DFT results

formula, case, functional, length of the new O-H bond in the product [Å]
α-cristobalite SiO₂(101) slab terminated by 4.9 single Si–OH groups per nm² of surface, "etch step (*O)SiF2(CH3) + HF(g) + NH3(g) → *OH + NH3(g) + SiF3(CH3)(g) (HF breaking the last Si-O back bond, with NH3 as the proton's relay), in-plane cell area of 1.63 nm²", r2SCAN+rVV10, 0.96